formula  case  method  remark  transition level above valence band of amorphous InGaZnO4 (+3/+1) [eV]
H-decorated O vacancy near the interface of amorphous SiO₂ on amorphous InGaZnO₄  d_int = 1.5 Å (in a-SiO₂, from interface #2)  HISS  one site in one model; one charge is only metastable; the passivant doesn't stay bonded at the defect; includes a wider rearrangement of the stack; an unsure charge correction; the same calculation in HSE06 missed its lab check  4.14